Computed values

According to PET-OMAD-S (machine-learned potential), Hf$_2$GeO$_6$ (space group Immm) has a cell volume per atom of 10.1 Å³/atom.